First-principles data

Formula; System; Method; Remark; Rigid-host harmonic ω_max of the guest [cm-1]; ω_harm of the guest (2nd highest mode, fixed host) [cm-1]; Harmonic wavenumber ν̃ of the 3rd highest guest mode in a rigid glass matrix [cm-1]; ω_harm of the guest (4th highest mode, fixed host) [cm-1]; ω_harm of the guest (5th highest mode, fixed host) [cm-1]; ω_harm of the guest (6th highest mode, fixed host) [cm-1]
densified amorphous SiO2; one H2O molecule, at one cell's lowest site, centred 2.74 Å from the nearest atom of the undisturbed glass, closest contact H to O 2.10 Å, at rest; r2SCAN+rVV10; the glass is a bond-switching model; 3830; 3720; 1600; 360; 340; 240